Calculated properties

| Formula | Space group | Case | Theory | Remark | Result |
|---|---|---|---|---|---|
| wurtzite-derived BeSiN2 | - | (010) surface | G₀W₀@r2SCAN, with the vacuum from r2SCAN | - | electron affinity from one-shot GW 1.01 eV |
| CaScH5 | C2/c | (111) surface | G₀W₀@r2SCAN, with the vacuum from r2SCAN | - | electron affinity from one-shot GW 3.12 eV; G0W0 ionization potential of the most stable surface 6.09 eV |
| Pr2O2Te | I4/mmm, no. 139 | (001) surface | G₀W₀@r2SCAN, with the vacuum from r2SCAN | about 1.8 eV less on a face of like energy; 4f levels left out | electron affinity from one-shot GW 3.96 eV; G0W0 ionization potential of the most stable surface 7.04 eV |
| thortveitite-type In2Si2O7 | - | (110) surface | band alignment in G0W0 (on r2SCAN's bands) | - | electron affinity from one-shot GW 3.70 eV |